DFT results

Task: estimate the PBEsol on HSE06 geometries result for a nearest-neighbor N_O–Cuᵢ pair in alpha-quartz silica [P3₂21, No. 154] (spin-1/2 center with charge -1 and roughly C1 symmetry) (remark: this charge is never the stable one).
Answer: net spin on all the Cu atoms 0.31 electrons, net spin on all the N atoms 0.04 electrons, net spin on all the O atoms 0.42 electrons and net spin on all the Si atoms 0.22 electrons

Q: What does r2SCAN on HSE06 geometries give for a nearest-neighbor Cu_Zn–N_O pair in zinc oxide (ZnO) (q = 0, S = 1, approximate C1 symmetry)?
A: The net spin on all the Cu atoms is 0.75 electrons, the net spin on all the N atoms is 0.67 electrons, the net spin on all the O atoms is 0.44 electrons and the net spin on all the Zn atoms is 0.14 electrons.

Q: What does PBEsol on HSE06 geometries give for Cu_Ti in anatase titanium dioxide [I4₁/amd, No. 141] (spin-1/2 center with charge -2 and roughly C_2v symmetry)?
A: The net spin on all the Cu atoms is 0.60 electrons, the net spin on all the O atoms is 0.33 electrons and the net spin on all the Ti atoms is 0.06 electrons.